{"compound": "gas-phase HCl activation by CuI through oxidative addition to yield CuHClI", "method": "ωB97X-D3(BJ)", "remark": "a species has a lower, rearranged form; the path may end in a higher isomer of the product; a species is a high-lying triplet, not what would really form", "molar reaction entropy Δ_rS at T = 298 K and p = 1 bar [J/(mol K)]": -105.2, "zero-point vibrational energy contribution to the heat of reaction [kJ mol⁻¹]": 1.1}
{"compound": "dissociative attachment process e + PtI₂ → I⁻ + PtI in the gas phase", "method": "ωB97M-V//ωB97X-D3(BJ)", "remark": "not checked against measurements; unsure, as CCSD(T) disagrees", "thermodynamic threshold energy at 0 K [eV]": -0.77}
{"compound": "Lu-doped ZnO (P63mc, 2.78% of Zn sites substituted, 1.2×10²¹ cm⁻³)", "system": "periodic dopants in the neutral charge state, lattice vectors of the r2SCAN-relaxed undoped host, spin-orbit effects omitted", "method": "HSE06 on r2SCAN geometries", "remark": "this method missed its lab check", "calculated electron-induced band gap change in the pristine host (jellium model, equal carrier density) [eV]": -0.136, "absorption-edge blueshift for the pristine host with as many added electrons and a uniform compensating background [eV]": 1.223, "electron optical effective mass (undoped host, same electron concentration, jellium background) [m₀]": 0.437, "unscreened plasma energy E_p of the undoped host with an equal conduction-electron density on a uniform positive background [eV]": 1.93}
{"compound": "InGaZnO₄ (IGZO)", "space_group": "P2/m", "system": "Zn-on-In antisite defect, Ga and Zn ordered in rows, charge +1, spin 1, on the In site with 6 O at a mean 2.19 Å, about Cs symmetry, nucleus: In with 6 O at 2.16 to 2.23 Å, 3.86 Å from the atom with the most spin, mean of 2 alike", "method": "DD-PBE0 on HSE06 geometries", "quadrupolar coupling constant C_Q of ¹¹⁵In [MHz]": 149, "site spin magnetisation (Voronoi-cell integration) [electrons]": -0.002}